Crystal & Space group & Functional & Atomic volume [A^3/atom] \\
\hline
Mn5Fe2 & C2/c & DFT (r2SCAN) & 13.3 \\